DFT results

r²SCAN (VASP, unrelaxed) gives As for Si in plane 5 (site 3, with 4 Si as neighbours) at a contact of amorphous Ti0.50Si0.50 on Si, wide sample 3 an E_seg (bulk → site) of -0.27 eV and a ΔSBH for electrons of -0.321 eV.
r²SCAN (VASP, relaxed) predicts that the Si₀.₅Ge₀.₅/amorphous Ti₀.₅₀(Si,Ge)0.50 interface (sample 2) with B in place of Si at site 2 of layer 4 (neighboring atoms: 3 Ge and 1 Si) has an E_seg (bulk → site) of -0.319 eV, a ΔSBH for electrons of 0.561 eV and a dopant-induced volume change of -14.8 Å³.
HSE06 (VASP, on relaxed structures) predicts that Ge hopping along Si¹⁺-O-C(for Si²⁺) at a Si(110)/SiO2 interface, model A (across 10: Si-O-Si 139°) at +4.2% strain has an energy change ΔE of the diffusion jump of -1.21 eV and a migration barrier Em of 1.81 eV.
PET-MAD (a learned potential) predicts that a (101̄1) grain boundary in ruthenium doped substitutionally with oxygen at the site of large local atomic volume has a per-defect segregation energy of -0.395 eV, a grain boundary formation energy of -0.0811 J m-2 and a GB excess volume of 0.991 angstrom.